We ran r2SCAN meta-GGA on a substitutional B impurity at the Mg site paired with a substitutional Sc impurity at the Mg site in rock-salt magnesium oxide (charge 0, atom: Sc with 6 O at 2.02 to 2.48 Å, part of the defect) and found that its net Bader charge on Sc in the ground state is 1.90 e.